Calculated properties

crystal & space group & system & functional & remark & net moment [μB per atom] & lab value \\
\hline
Zr$_4$Ir$_2$Co & R$\bar{3}$m, No. 166 & at 4 GPa & DFT-PBEsol & - & 0.12 & - \\
Ti$_5$Al$_3$ & I4/mcm, No. 140 & - & DFT-PBEsol & - & 0.25 & - \\
Fe$_5$Pt$_4$Co & P4/mmm, No. 123 & - & DFT (LDA) & - & 1.71 & - \\
L10 NiFe & - & uniaxial strain ∥ [100]: +3% & DFT (r2SCAN) & not the ground state & 0.05 & unstrained Fe0.5Ni0.5 (alloy, Fm-3m): saturation moment per atom = 1.56 μB (single crystal, 300 K, disordered, volume magnetization) \\
Ni$_2$Mo$_3$O$_8$ & P6$_3$mc, No. 186 & ε = +2% along [0001], all other strain components zero & SOGGA & doubtful: a label or description may not fit the structure that was computed & 0.31 & - \\
Co & Fm-3m & spins up-up-down-down & TM & - & 0.00 & Co (β, Fm-3m): saturation moment per atom = 1.751 μB \\
FeB & I41/amd & at 10 GPa & vdW-DF-cx & - & 0.65 & FeB (Pnma) at ambient pressure: saturation moment per atom = 0.56 μB (extrapolated to 0 K) \\
Ir$_5$Co & Amm2, No. 38 & AFM ↑↑↓↓ & DFT-PBEsol & doubtful & 0.00 & - \\
Ruddlesden–Popper Sr$_3$V$_2$O$_7$ & I4/mmm, No. 139 & at 4.5 GPa & LAK & - & 0.17 & - \\
MnFe$_4$Pt$_{15}$ & P4/mmm, No. 123 & - & DFT-PBEsol & - & 1.06 & - \\
CsUTiTe$_5$ & Pmma, No. 51 & +0.8% biaxial strain parallel to (001) & DFT (r2SCAN) & - & 0.26 & - \\
ZnCoAl$_4$O$_8$ & F$\bar{4}$3m, No. 216 & - & DFT (r2SCAN) & - & 0.21 & - \\